Computed values

Within HSE06 ΔSCF on r²SCAN geometries, an In atom (with a share of the trapped electrons; neighbours O at 2.14, 2.18 and 2.29 Å; nearest metal In at 2.84 Å; 3.81 Å from the defect) at an O vacancy holding one H (charge -1; as H on metal; the missing O was bonded to 1 In, 1 Ga and 2 Zn; nearest metals Zn at 1.6 Å, Zn at 1.9 Å, Ga at 2.2 Å, In at 2.6 Å and Ga at 3.0 Å) in InGaZnO₄ quenched into the amorphous state at 3 K ps⁻¹ (remark: not checked against measurements; a learned potential made the glass; metals trap two of the electrons, and in HSE06 such forms are almost never as stable as charge +1; without the cell's charged background, about 0.2 eV higher per unit of positive charge) is found to have an In 3d core-level shift (CLS) from the mean In binding energy in the pristine film of -0.33 eV.